DFT results

With ωB97M-V//r2SCAN+rVV10, we obtain for the etch step Cl2(g) → Cl (on its neighbour Ge) + Cl (on the site's own Ge), with the surface's Ge-Ge (the named bond) parted (the first reaction of Cl2 near the Ge-Ge chain bond of (*Ge)(*GeF)GeF2; once the site has reacted with 1 F2) on Ge(110) with one F on each top Ge atom (1.36 nm² cell) (remark: r2SCAN+rVV10 missed its lab check on barriers; another bond may react more easily) an activation barrier (from the adsorbed state) of 1.12 eV, a transition-state energy (relative to the separated reactants) of 0.78 eV, a reverse barrier of 3.39 eV and an overall barrier (largest rise from any state to a later one) of 1.12 eV.
With HSE06-D3(BJ)//r2SCAN+rVV10, we obtain for the etch step (*O)SiF3 + H2O(g) → *OH + SiF3(OH)(g) (H2O breaking the last Si-O back bond; once the site has reacted with 2 HF) on amorphous SiO<sub>2</sub> with a free OH density of 1.4 nm⁻² (at the Si that starts bonded to F at 1.56, F at 1.57, F at 1.58 and O at 1.59 Å, whose 1.59 Å bond breaks, 1.45 nm² cell) (remark: r2SCAN+rVV10 missed its lab check on barriers; a higher saddle may lie on the way; one patch of a glass that a learned potential made; one site of one small amorphous model; the surface is metastable, as it has a lower form) an activation barrier (from the adsorbed state) of 1.05 eV, a transition-state energy (relative to the separated reactants) of 0.53 eV and a reverse barrier (from the adsorbed products) of 0.99 eV.